Calculated properties

| compound | symmetry | case | method | γ_surf [J/m²] |
|---|---|---|---|---|
| ScTe2 | Pnma | (201) surface | r2SCAN+rVV10 | 0.47 |